Calculated properties

1. a bilayer of GaSe-type Ga2SSe (S-Ga-Ga-Se from the bottom) on ZrS2 in AbC BaaB stacking, sites lettered from the bottom, anions in capitals, strained to a common lattice: optB86b-vdW (remark: not checked against measurements; sensitive to the choice of valence shells) energy relative to AbC AccA stacking 11.24 meV per unit cell, van der Waals gap (distance between facing atomic planes) 3.077 angstrom
2. bilayer of GaSe-type GaInS2 (S-In-Ga-S from the bottom) on ZrS2 midway between AbC AccA and AbC BaaB stacking, anion positions in capital letters, lowest plane first, strained to remove the lattice mismatch: HSE06-D3(BJ) on r2SCAN+rVV10 geometries (remark: not checked against measurements; sensitive to the layer spacing, which this method didn't relax) energy relative to AbC AccA stacking 27.10 meV per unit cell